monazite-type LaAsO4 (space group P21/c), neutral V_O defect (site 4 of 4), 24-site supercell by DFT-HSE06 -> mean outward NN displacement Δr around the defect -0.221 Å, largest displacement of a host atom 0.245 Å
Ge5Si3C6 (space group Cm), Bi substituting for Ge (site 4 of 5), 1 in 15 by DFT-PBEsol -> ΔE_sub 3.25 eV
orthorhombic CaNiGa4 (space group Pmma), neutral V_Ga defect (next to 2 Ca, 8 Ga and 2 Ni), 24-site supercell by DFT-PBEsol -> mean outward NN displacement Δr around the defect -0.096 Å, largest displacement of a host atom 0.357 Å
rhombohedral CaPtAl2 (space group R3m), Hf_Ca defect, substitution level 1/8 by vdW-DF3-opt2 -> N(E) within ~0.4 eV of E_F 0.435 states/eV per atom
Cr3Pd2, slab model of the (110) surface, approx. thickness 8 Å, Ta instead of the outermost Cr by DFT-r2SCAN (remark: doubtful) -> workfunction 4.41 eV
cubic VWCr2 (space group Fm-3m), neutral v_Cr defect, supercell size: 32 atoms, reference: pure elements by DFT-PBEsol -> E_f 3.09 eV
monoclinic Ba4Ag2N(010) (space group P21/m), 7.7 Å thick by MS-PBEl (remark: doubtful: it includes the strain energy of another functional's geometry) -> surface formation energy 0.18 J m⁻²
In3Te4 (space group P-43m), Sn substituting for In, 1 in 12 by DFT-r2SCAN -> average bond length at the dopant site (4 nearest neighbors) 3.109 Å, ΔV_atom/V_atom 0.114 %